Calculated properties

compound, space group, system, functional, remark, result
Ir2SnPb3, Pn-3m, -, GAM, "doubtful: the k-mesh, or the interpolation on it, may be too coarse; without LO-TO splitting", highest-frequency Γ mode without LO–TO splitting 120 cm⁻¹
SrO3, Aea2, +3% shear strain between [100] and [010], HSE06 hybrid DFT, -, theoretical smallest direct gap 4.415 eV
PtTiNb₂S₈, #156, (0001) plane strained biaxially by +1.2%, GFN1-xTB (tight binding), doubtful: it relaxed to a cell whose proportions differ from the given one's by over 8%, V/N 16.4 Å3/atom
ZrW2MoSi8, Pmmm, -, r2SCAN meta-GGA, -, calculated density 7.643 g/cm^3; average nearest-neighbour interatomic distance 2.610 angstrom; lattice parameter a 3.231 angstrom; b-axis lattice constant 6.522 angstrom; lattice parameter c 8.035 angstrom; average of the 10 shortest interatomic distances from the Zr site 2.734 angstrom
Pd₃Hf, #221, -, r2SCAN meta-GGA, -, νH 0.300; longitudinal wave velocity of the polycrystalline aggregate 4.958 km/s; polycrystalline transverse sound velocity 2.648 km/s; elastic Debye temperature θD 351.3 K
CuAl, #221, (001) plane strained biaxially by +0.8%, BEEF-vdW, "doubtful: the k-mesh, or the interpolation on it, may be too coarse; without LO-TO splitting", highest-frequency Γ mode without LO–TO splitting 251 cm⁻¹
ordered MgS₀.₅Te₀.₅, #156, -2% axial strain in the [0001] direction, HSE06 hybrid DFT, -, theoretical band gap 2.50 eV
In₂Ge₂Te₇, #227, -, vdW-DF2, -, enthalpy of formation 0.15 eV atom⁻¹
CdHgZn4S2Te4, C222, -, PET-MAD-S 1.6 (machine-learned potential), -, polycrystalline transverse sound velocity 1.919 km/s; elastic Debye temperature θD 212.3 K
CsIrO₂, #164, -, HSE06 hybrid DFT, -, theoretical smallest direct gap 2.939 eV; G_VRH 55.65 GPa; VRH Young's modulus 145.4 GPa; c11 306.6 GPa; c12 80.20 GPa; c13 32.23 GPa
SrCoCu₂O₄, #123, -, SevenNet-l3i5 (machine-learned potential), -, G_VRH 39.04 GPa; VRH Young's modulus 101.7 GPa; c11 277.1 GPa; c12 128.5 GPa; c13 23.99 GPa; c33 72.96 GPa
CsH₂As, #5, -, r2SCAN meta-GGA, -, min. optical phonon freq. at Γ (imag. as negative) 45.84 cm⁻¹; direction-averaged optical dielectric constant 3.717; orientationally averaged refractive index in the long-wavelength limit 1.928